First-principles data

Task: estimate the r2SCAN+rVV10 result for the BaO(100)/InP(100) interface.
Answer: work of interfacial separation 0.888 J/m2, shortest interatomic distance across the interface 2.14 Å and interfacial dipole shift -2.55 eV